DFT results

MoRu₂Ni₂ in I4mm, [001], [110] shear strain component = +4.5%; HSE; calculated band gap: 0.00 eV
AsSb₃STe₅ in R3m; DD-r²SCANH; calculated band gap: 0.51 eV